Simulation summary

DFT-r2SCAN run on Rh (fcc) sigma-7 (321)[-111] symmetric tilt grain boundary with Ag solute, substituting for Rh 1.9 Å from the boundary plane, one solute atom per 0.81 nm² (remark: this method missed its lab check) finished: segregation energy from a substitutional site in bulk Rh (negative if bound) = -0.27 eV